DFT results

Formula, Symmetry, Case, Method, Remark, Result
hexagonal PtSrSb, "P6̄m2, No. 187", -, PBEsol+SOC, -, temperature coefficient of resistivity at 300 K 0.34 % per K; electrical resistivity at 77 K 6.1 μΩ cm; lowest 8 nm nanowire resistivity among the three axes at 300 K 30 μΩ cm; current-weighted electron mean free path at 300 K 5.8 nm; Drude relaxation time at 300 K 8.1 fs; Wiedemann–Franz electronic thermal conductivity at 300 K 26 W/m-K
monoclinic Sr₄GeN₄, "P2₁/c, No. 14", at 600 K, DFT-r2SCAN, -, cubic anharmonic force as a percentage of the harmonic force at classical thermal displacements 24; four-phonon share of heat-carrying phonon scattering in per cent 12; coherences' conductivity κC as a percentage of total lattice thermal conductivity 43
orthorhombic tungsten(VI) oxide (WO₃), "Pbcm, No. 57", valence-band holes, r2SCAN+SOC, -, max. power factor/τ (T = 300 K) 28 ×10¹⁰ W/(m K² s); max. power factor/τ (T = 600 K) 59 ×10¹⁰ W/(m K² s); max. power factor/τ (T = 900 K) 84 ×10¹⁰ W/(m K² s)
rhombohedral Fe₃Mn₃Si₂, "R3m, No. 160", -, DFT-r2SCAN, -, vib. free energy (50 K) 43 meV atom⁻¹; vib. free energy (100 K) 41 meV atom⁻¹; vib. free energy (200 K) 29 meV atom⁻¹; vib. free energy (298 K) 8 meV atom⁻¹; vib. free energy (600 K) -100 meV atom⁻¹; vib. free energy (1000 K) -300 meV atom⁻¹
orthorhombic La₂OTe₂, "Ibam, No. 72", -, r2SCAN+rVV10, -, "u_rms(Te) along a at 298 K 0.110 Å; r.m.s. amplitude of vibration of tellurium parallel to the b axis at 298 K 0.101 Å; u_rms,∥c(Te, 298 K) 0.094 Å"
orthorhombic BaBiSe₂O₆Cl, "Cmc2₁, No. 36", -, DFT-r2SCAN, signs depend on the cell's orientation, ionic contribution to the electro-optic coefficient r33 -6.06 pm/V; ionic contribution to the electro-optic coefficient r51 -6.45 pm/V; ionic contribution to the electro-optic coefficient r42 -2.01 pm/V; ionic contribution to the electro-optic coefficient r23 -0.26 pm/V; ionic contribution to the electro-optic coefficient r13 -0.47 pm/V
brannerite-type manganese metavanadate, "C2/m, No. 12", -, r2SCAN+U, -, vib. free energy (50 K) 73 meV atom⁻¹; vib. free energy (100 K) 72 meV atom⁻¹; vib. free energy (200 K) 64 meV atom⁻¹; vib. free energy (298 K) 48 meV atom⁻¹; vib. free energy (600 K) -34 meV atom⁻¹; vib. free energy (1000 K) -197 meV atom⁻¹
tetragonal WCuBa₂O₆, "I4/mmm, No. 139", at 300 K, DFT-r2SCAN, -, lattice thermal conductivity along the a axis within a single 100 nm grain 4.5 W/m-K; phonon thermal conductivity in the b direction inside one 100 nm grain 4.5 W/m-K; c-axis κph within one 100 nm crystallite 2.6 W/m-K
Ca2MnGaO5, Pnma, at 600 K, r2SCAN+U, -, phonon frequency at 50% of cumulative κ_lat (grain size 100 nm) 81 cm-1; phonon frequency at 90% of cumulative κ_lat (grain size 100 nm) 402 cm-1
cubic Cu₃La₃Sb₄, "I4̄3d, No. 220", -, DFT-r2SCAN, -, temperature coefficient of the conduction band edge at 300 K (fixed lattice) -0.09 meV/K; CBM ZPR (fixed lattice) -9 meV; phonon-induced CBM shift at T = 300 K in a fixed cell -30 meV
orthorhombic ScSi₃, "Cmcm, No. 63", -, DFT-r2SCAN, -, superconducting critical temperature Tc at μ* = 0.10 2.6 K; superconducting critical temperature Tc at μ* = 0.16 0.67 K
β-ZrSi, Cmcm, -, HSE06+SOC, -, "σc/τ (undoped, 300 K) 330 ×10¹⁸ per Ω m s; σc/τ (undoped, 600 K) 330 ×10¹⁸ per Ω m s; σc/τ (undoped, 900 K) 330 ×10¹⁸ per Ω m s"